{"formula": "adsorbate-free Al(111)", "case": "C atom (in C5H7CuO2; bonded to O and 2 C; one of 2 alike) of the adsorbed product of the step Cu(acac)2 → Cu(acac)* + acac*, surface coverage 0.91 nm⁻²", "xc": "PBEsol ΔSCF on r²SCAN+rVV10 geometries", "remark": "its lab check passed, but had no case like this; the product may have lower forms; a charge-transfer final state, so the main line may lie higher", "binding energy of the C 1s photoemission line (zero at the Fermi level, calibrated using one measured line) [eV]": 286.02}